Computed values

compound	case	method	remark	result
a-InGaZnO4 (low density, 5.24 g/cc)	O atom (bonded to 1 In, 1 Ga and 1 Zn; 3.90 Å from the defect) at interstitial H (charge -1; as a hydroxyl; nearest metals In at 2.5 Å, In at 2.7 Å, Zn at 2.8 Å, In at 2.8 Å and In at 3.1 Å)	r²SCAN	such values missed their lab check; a learned potential made the glass; metals trap two of the electrons, and in HSE06 such forms are almost never as stable as charge +1; includes a lasting rearrangement of the glass; the sign means little, as η is near 1	quadrupole coupling C_Q of ¹⁷O 5.30 MHz; field-gradient asymmetry η 0.90
In2O3 (amorphous)	O atom (bonded to 3 In; 3.15 Å from the defect) at an O vacancy (charge +2; the missing O was bonded to 3 In; nearest metals In at 2.2 Å, In at 2.4 Å, In at 2.6 Å, In at 3.2 Å and In at 3.6 Å)	HSE06 on r2SCAN geometries	such values missed their lab check; a learned potential made the glass	quadrupole coupling C_Q of ¹⁷O 6.32 MHz
a-Ga-Zn-O (cation ratio Ga:Zn = 1:1)	O atom (bonded to 1 Ga and 3 Zn; 2.74 Å from the defect) at an O vacancy (charge +2; the missing O was bonded to 2 Ga and 2 Zn; nearest metals Ga at 1.8 Å, Ga at 2.4 Å, Zn at 2.5 Å, Zn at 2.8 Å and Zn at 2.8 Å)	r²SCAN	such values missed their lab check; a learned potential made the glass; includes a lasting rearrangement of the glass	quadrupole coupling C_Q of ¹⁷O 2.47 MHz; field-gradient asymmetry η 0.45
amorphous In-Ga-Zn oxide (In:Ga:Zn = 2:3:1)	O atom (bonded to 2 In, 1 Ga and 1 Zn at 1.86 to 2.39 Å), defect-free, quenched sample 1	LAK on r2SCAN geometries	such values missed their lab check; a learned potential made the glass; the sign means little, as η is near 1	quadrupole coupling C_Q of ¹⁷O -2.73 MHz
a-In–Ga–Zn–O with cation ratio In:Ga:Zn = 1:1:4	O atom (bonded to 1 Ga and 3 Zn; 3.73 Å from the defect) at interstitial H (charge +1; as a hydroxyl; nearest metals In at 2.5 Å, Zn at 2.5 Å, Zn at 2.5 Å, Zn at 2.7 Å and In at 2.8 Å)	r²SCAN	such values missed their lab check; a learned potential made the glass; includes a lasting rearrangement of the glass	quadrupole coupling C_Q of ¹⁷O -2.57 MHz; field-gradient asymmetry η 0.77
a-In–Ga–Zn–O with cation ratio In:Ga:Zn = 1:2:1	O atom (bonded to 1 In, 1 Ga and 1 Zn at 1.83 to 2.19 Å), sample 2, generated by quenching, no defect introduced	LAK on r2SCAN geometries	such values missed their lab check; a learned potential made the glass	quadrupole coupling C_Q of ¹⁷O 3.36 MHz
a-In–Ga–Zn–O with cation ratio In:Ga:Zn = 2:2:1	O atom (bonded to 1 Ga and 3 Zn at 1.82 to 2.03 Å), sample 4, generated by quenching, no defect introduced	r²SCAN	such values missed their lab check; a learned potential made the glass	quadrupole coupling C_Q of ¹⁷O -2.98 MHz; field-gradient asymmetry η 0.77
a-In-Ga-O (cation ratio In:Ga = 1:2)	O atom (bonded to 4 Ga; 3.38 Å from the defect) at interstitial H (charge -1; as H on metal; nearest metals Ga at 1.5 Å, Ga at 2.2 Å, Ga at 2.8 Å, Ga at 3.1 Å and Ga at 3.7 Å)	r²SCAN	such values missed their lab check; a learned potential made the glass; usually not the lowest form at this charge; includes a lasting rearrangement of the glass	quadrupole coupling C_Q of ¹⁷O 2.94 MHz; field-gradient asymmetry η 0.55
a-In-Ga-O (cation ratio In:Ga = 1:1)	O atom (bonded to 3 In; 3.87 Å from the defect) at interstitial H (charge -1; as a hydroxyl; nearest metals Ga at 2.4 Å, In at 2.6 Å, In at 2.7 Å, Ga at 2.8 Å and Ga at 2.9 Å)	r²SCAN	such values missed their lab check; a learned potential made the glass; the structure isn't a minimum in HSE06; metals trap two of the electrons, and in HSE06 such forms are almost never as stable as charge +1; includes a lasting rearrangement of the glass; the sign means little, as η is near 1	quadrupole coupling C_Q of ¹⁷O -4.84 MHz; field-gradient asymmetry η 0.96
a-In–Ga–Zn–O with cation ratio In:Ga:Zn = 1:1:2	O atom (bonded to 1 In and 2 Zn; to 1 In, 1 Ga and 1 Zn without the defect; 2.44 Å from the defect) at an O vacancy holding one H (charge -1; as H on metal; the missing O was bonded to 2 Ga and 1 Zn; nearest metals Ga at 1.6 Å, Zn at 2.0 Å, In at 3.0 Å, Zn at 3.2 Å and Zn at 3.4 Å)	HSE06 on r2SCAN geometries	such values missed their lab check; a learned potential made the glass; it may ionize in a larger cell; metals trap two of the electrons, and in HSE06 such forms are almost never as stable as charge +1; includes a lasting rearrangement of the glass	quadrupole coupling C_Q of ¹⁷O 5.91 MHz
amorphous In-Zn oxide (In:Zn = 1:5)	O atom (bonded to 1 In and 4 Zn at 1.97 to 2.29 Å), defect-free, quenched sample 2	r2SCAN with semicore states	such values missed their lab check; a learned potential made the glass	quadrupole coupling C_Q of ¹⁷O -1.68 MHz
a-In–Ga–Zn–O with cation ratio In:Ga:Zn = 10:1:1	O atom (bonded to 4 In at 2.18 to 2.26 Å), sample 2, generated by quenching, no defect introduced	HSE06 on r2SCAN geometries	such values missed their lab check; a learned potential made the glass	quadrupole coupling C_Q of ¹⁷O 3.22 MHz
a-In–Ga–Zn–O with cation ratio In:Ga:Zn = 2:1:2	O atom (bonded to 1 In and 3 Zn at 1.91 to 2.22 Å), sample 1, generated by quenching, no defect introduced	r2SCAN with semicore states	such values missed their lab check; a learned potential made the glass	quadrupole coupling C_Q of ¹⁷O 1.76 MHz
a-In–Ga–Zn–O with cation ratio In:Ga:Zn = 1:3:2	O atom (bonded to 2 In and 1 Zn; 3.63 Å from the defect) at an O vacancy (charge +2; the missing O was bonded to 1 In, 1 Ga and 1 Zn; nearest metals Zn at 2.4 Å, In at 2.9 Å, Ga at 3.2 Å, Ga at 3.3 Å and Ga at 3.4 Å)	r²SCAN	such values missed their lab check; a learned potential made the glass	quadrupole coupling C_Q of ¹⁷O 4.94 MHz; field-gradient asymmetry η 0.23
a-In–Ga–Zn–O with cation ratio In:Ga:Zn = 4:1:1	O atom (bonded to 3 In and 1 Zn at 2.02 to 2.25 Å), sample 4, generated by quenching, no defect introduced	r2SCAN with semicore states	such values missed their lab check; a learned potential made the glass	quadrupole coupling C_Q of ¹⁷O 1.48 MHz
a-In-Ga-O (cation ratio In:Ga = 3:1)	O atom (bonded to 3 In; 3.62 Å from the defect) at interstitial H (charge +1; as a hydroxyl; nearest metals In at 2.8 Å, Ga at 2.9 Å, In at 2.9 Å, In at 3.1 Å and In at 3.1 Å)	LAK on r2SCAN geometries	such values missed their lab check; a learned potential made the glass; includes a lasting rearrangement of the glass	quadrupole coupling C_Q of ¹⁷O 4.45 MHz